First-principles data

| crystal | space group | functional | n(0) | high-frequency dielectric constant | 589 nm refractive index | long-wavelength birefringence | birefringence at 589 nm | Abbe's number |
|---|---|---|---|---|---|---|---|---|
| Rb3ThCl7 | Cm | r2SCAN+rVV10 shifted to the HSE06 gap | 1.62 | 2.63 | 1.64 | 0.015 | 0.017 | 45 |